First-principles data

According to MS0, indium vanadate (InVO4) (space group No. 88) (remark: doubtful: it includes the strain energy of another functional's geometry) has a formation energy of -2.13 eV per atom. According to mBEEF, AgPtCu2 (space group No. 13) (superlattice, 4/4 stacking) has a density of states within about 0.4 eV of the Fermi level of 0.342 states/eV per atom. At the r2SCAN+D3(BJ) level, Hf2Sn2S7Te (space group No. 8) shows a density of 5.429 g/cm³, a mean distance to the nearest neighbour of 2.558 Å, a lattice constant a of 25.34 Å, a lattice constant b of 3.639 Å, a lattice constant c of 6.482 Å and a β of the conventional cell of 104.4 °. At the PET-OMat-S (machine-learned potential) level, LiCuAl2S4 (space group I-4) shows a formation energy of -1.06 eV per atom.